Formula	Symmetry	Case	Functional	Remark	Result
V₂MgO₆	C2/m	tin incorporated on the vanadium sublattice (Sn_V), 1-in-12 replacement	MS1	-	net spin magnetisation per cell 1 Bohr magnetons; largest on-site spin moment 0.650 Bohr magnetons
Pd₃CaBa₂O₆	Fmmm	antimony incorporated on the palladium sublattice (SbPd) (site 2 of 2), 1-in-6 replacement	r2SCAN	-	net spin magnetisation per cell 1 Bohr magnetons; largest on-site spin moment 0.652 Bohr magnetons
AlZn₂AgSe₄	I-42m	antimony incorporated on the selenium sublattice (SbSe), 1-in-16 replacement	r2SCAN	doubtful	net spin magnetisation per cell 0.333 Bohr magnetons; largest on-site spin moment 0.083 Bohr magnetons
Zn₃Cd₂SSe₄	R3m	neutral zinc vacancy (VZn) (site 1 of 3), 30 atoms per supercell	r2SCAN+D3(BJ)	doubtful: the moment doesn't fit the electron count, so bands are partly filled on this k-mesh	net spin magnetisation per cell 0.836 Bohr magnetons; largest on-site spin moment 0.131 Bohr magnetons
WMo3	Fm-3m	Fe substituting for Mo (next to 4 Mo and 4 W), 4.17% Fe	HSE06	doubtful: the k-mesh, or the interpolation on it, may be too coarse	net spin magnetisation per cell 2 Bohr magnetons
UNa₄O₅	I4/m	vanadium incorporated on the uranium sublattice, 1-in-4 replacement	r2SCAN	-	net spin magnetisation per cell 0.999 Bohr magnetons; largest on-site spin moment 0.245 Bohr magnetons
TaFeMg₂O₆	R3	chlorine incorporated on the oxygen sublattice (ClO) (site 1 of 2), x_Cl = 4.17%	r2SCAN	not the ground state	net spin magnetisation per cell 19 Bohr magnetons; largest on-site spin moment 3.952 Bohr magnetons
NiC₄N₆	P4₂/mnm	gallium incorporated on the carbon sublattice (GaC), 1-in-16 replacement	r2SCAN	-	net spin magnetisation per cell 7 Bohr magnetons; largest on-site spin moment 1.683 Bohr magnetons
ZnTe	F-43m	arsenic incorporated on the zinc sublattice (AsZn), 1-in-27 replacement	r2SCAN	doubtful: the moment doesn't fit the electron count, so bands are partly filled on this k-mesh	net spin magnetisation per cell 0.770 Bohr magnetons; largest on-site spin moment 0.255 Bohr magnetons
orthorhombic perovskite SnSrO₃	Pnma	iron incorporated on the tin sublattice (FeSn), 1-in-8 replacement	PBEsol	-	net spin magnetisation per cell 4 Bohr magnetons; largest on-site spin moment 3.048 Bohr magnetons
CuK₄CsO₂Se	P4/mmm	zinc incorporated on the copper sublattice (ZnCu), 1-in-4 replacement	PBEsol	doubtful: the moment doesn't fit the electron count, so bands are partly filled on this k-mesh	net spin magnetisation per cell 0.750 Bohr magnetons; largest on-site spin moment 0.029 Bohr magnetons
Al₂BiLaO₆	Imm2	phosphorus incorporated on the oxygen sublattice (PO) (site 2 of 3), x_P = 16.7%	PBEsol	doubtful	net spin magnetisation per cell 0.179 Bohr magnetons; largest on-site spin moment 0.079 Bohr magnetons
Al₃Ga₄ScN₈	Cm	neutral aluminum vacancy (VAl) (site 1 of 3), 32 atoms per supercell	LDA	doubtful: the cell, or its vacuum, may be too small for this result	net spin magnetisation per cell 1 Bohr magnetons; largest on-site spin moment 0.502 Bohr magnetons
BaCeI4	C2/c	neutral Ba vacancy, 24-atom cell	PBEsol	-	net spin magnetisation per cell 5.391 Bohr magnetons; largest on-site spin moment 1.064 Bohr magnetons
NaLiSiH6	P312	neutral Na-on-Si antisite, 72-atom cell	DD-RSH-CAM	doubtful	net spin magnetisation per cell 0.499 Bohr magnetons; largest on-site spin moment 0.038 Bohr magnetons
Al₂CdS₃Se	P1	phosphorus incorporated on the selenium sublattice (PSe), 1-in-5 replacement	r2SCAN+D4	-	net spin magnetisation per cell 1 Bohr magnetons; largest on-site spin moment 0.480 Bohr magnetons